First-principles data

According to r²SCAN, Al₂Zn₂Au₃ (C2/m, monoclinic) has a unscreened plasma energy of free electrons of 7.21 eV, a least unscreened plasma energy over polarisations of 6.56 eV, a lowest plasmon of 12.69 eV, a plasmonic quality −ε1/ε2 at 633 nm of 0.58, a sunlight absorbed by an opaque piece of 28 % and a daylight through a 10 nm film of 22 %.
According to r²SCAN, CoMn (Imma, orthorhombic) has a unscreened plasma energy of free electrons of 5.17 eV, a least unscreened plasma energy over polarisations of 5.02 eV, a lowest plasmon of 15.37 eV, a sunlight absorbed by an opaque piece of 44 %, a daylight through a 10 nm film of 26 % and a width of hyperbolic range of 0.00 eV.